formula	symmetry	theory	shear modulus G [GPa]	Young's modulus E [GPa]
Sc5As2Te	Pnma	r2SCAN+rVV10	42	108